Formula & Space group & Case & Functional & Remark & Result & observed \\
\hline
tetragonal PbCu2Ni3 & P4/nmm & - & r²SCAN & - & formation energy per atom 0.09 eV per atom & - \\
Pd29Se4 & P-42m & - & r²SCAN & - & shear modulus μ 27 GPa; tensile modulus 75 GPa & - \\
orthorhombic AgSbSiO5 (110) & Pnna & - & r²SCAN & perhaps lowered by a distortion & γ_surf 1.10 J/m² & - \\
monoclinic Cs2GaNH2F4 & P21 & - & r²SCAN & - & self-trapping energy EST of a hole 1.56 eV; depth of the in-gap state of the self-trapped hole 3.22 eV & - \\
monoclinic SnPbK2Cl6 & P21/c & - & r2SCAN+rVV10 & - & shear modulus μ 8 GPa; tensile modulus 21 GPa & - \\
monoclinic Al3Be2Mg2Li3S10 & P21 & - & G0W0@r2SCAN & - & smallest direct bandgap in single-shot GW (G₀W₀) with spin–orbit effects 6.08 eV; calculated energy of the minimum direct gap above Eg in G₀W₀ with SO coupling 0.00 eV & - \\
LaZr35 & P-6m2 & - & PBEsol & - & mass density 6.78 g/cm^3; E_compound − E_competing phases 18 meV/atom; DOS at EF 0.95 per eV per atom & - \\
tetragonal AuLa2Sb4 & P-4m2 & Vac_{Sb}^0 & r²SCAN & - & change in total cell magnetization due to one vacancy 0.00 μB & - \\
2H-AlP & - & - & r²SCAN & - & compression modulus 90 GPa & AlP (F-43m): bulk modulus = 95 GPa \\
tetragonal BeSr2Sb2 & I-42d & - & r2SCAN+rVV10 & - & average volume per atom 29.2 A^3/atom & - \\
orthorhombic Al2Zn2Cu6HfSi2 & Immm & - & r²SCAN & - & calculated VBM–CBM gap 0.00 eV & - \\
Sr3SnF2 & Cmcm & - & r2SCAN+rVV10 & - & formation energy per atom -2.51 eV per atom & - \\